DFT results

crystal, symmetry, theory, crystal density [g/cm^3], formation energy with respect to competing phases [meV/atom], cohesive energy Ec [eV atom⁻¹]
orthorhombic PtSi2As2, Pmmn, r2SCAN, 6.29, 137, 4.40